crystal; symmetry; method; shear modulus [GPa]; Young's modulus [GPa]
CdZnO2 (cadmium zinc oxide); Pmc2_1; r2SCAN; 26; 71
SrPbMn2Si2O9; Pca2_1; r2SCAN+U; 48; 122
Hf7SiO16; F-43m; r2SCAN; 71; 193
PbHfV2O8 (lead hafnium vanadium oxide); I-4; r2SCAN+U; 49; 132
Ca3Mg6SnGeSi3; P6_3; r2SCAN; 42; 99
YTi3O6 (yttrium titanium oxide); Ia-3; r2SCAN+U; 63; 170
ScTi4N5 (scandium titanium nitride); I4/m; r2SCAN; 193; 470
Nd2O2(SO4); C2/c; r2SCAN+rVV10; 51; 134
In3SnN4 (indium tin nitride); P-43m; r2SCAN; 49; 131
LiMgGa10O16 (lithium magnesium gallium oxide); C222_1; r2SCAN; 85; 223
Ho5CuBi3; P63/mcm; r2SCAN; 29; 76
Mg3TeO6; R-3; r2SCAN; 77; 194
orthorhombic GeS; Pnma; r2SCAN+D4; 20; 48
PtAuTe4 (platinum gold telluride); C2/m; r2SCAN+rVV10; 33; 84
Ba4Ga6O12Te; I-43m; r2SCAN; 30; 79
YCuO2 (yttrium copper oxide); P2/c; r2SCAN+U; 47; 125